Calculated properties

* trigonal Ga₅AlP₆ (P3m1, No. 156), uniaxial strain ε = +0.5% along [11̄00]: DFT (PBE) hole conductivity effective mass (directional harmonic mean) 0.265 mₑ, strain-induced change in total energy 0.191 meV per atom, uniaxial stress σ (positive in tension) 0.677 GPa